First-principles data

crystal; space group; functional; remark; magnetic moment per atom [μ_B/atom]
TmAgTe2; No. 156; r²SCAN+rVV10; 4f moments left out; 0.00